* hexagonal CaMg6In4 (space group P-6m2, No. 187): r²SCAN 5s orbital population per In atom (occupied states) 1.6, In 5s-band center vs. E_F (occupied states) -5.70 eV, 5p orbital population per In atom (occupied states) 3.4, In 5p-band center vs. E_F (occupied states) -2.17 eV